When the reaction AlH(CH3)2* → Al(CH3)2* + H* on Al/Ni-terminated NiAl(110) precovered with 3.2 PF3 per nm² (0.94 nm² cell) is calculated with r2SCAN+rVV10//rev-vdW-DF2 (remark: this method puts whole depositions too far uphill), the reaction energy relative to isolated adsorbed species, without coadsorbate interactions is -0.14 eV.

We ran DD-PBE0 on HSE06 geometries on the Ti_Si–N_i center in 4H-SiC (P6_3mc, No. 186) (4H polytype, charge +2, spin 1/2, on the quasi-cubic site of Si, about Cs symmetry, nucleus: Si with 1 N at 1.83 Å and 3 C at 1.83 to 1.88 Å, 1.83 Å from the atom with the most spin) and found that its Voronoi atomic spin population ρ is 0.001 electrons.